DFT results

Calculations on BaZnSnWO6 in R3m with the Bethe-Salpeter equation (on r²SCAN's bands) yield a BSE binding energy of the lowest singlet exciton of 0.727 eV, an energy of the lowest singlet exciton relative to the lowest triplet of 116.2 meV, an oscillator strength f of the lowest-energy bright exciton, maximized over light polarization of 1.7 per nm³, a total oscillator strength density of the lowest-lying bright exciton of 0.57 per nm³, an energy of the first non-dark singlet exciton relative to the lowest singlet of 0.000 meV and an energy of the first bright exciton relative to the lowest singlet of 0.000 meV.